Calculated properties

At the r2SCAN+rVV10 with independent particles and HSE06's gap level, AcAlF6 (R-3m) (gap: HSE06, wavelength: 150, thickness: 500) shows an electronic contribution to the relative permittivity at the independent-particle level of 2.34.
According to r2SCAN with independent particles and HSE06's gap, Eu2SrCl6 (P-3m1) (gap: HSE06, wavelength: 589, thickness: 500) has an electronic contribution to the relative permittivity at the independent-particle level of 2.92.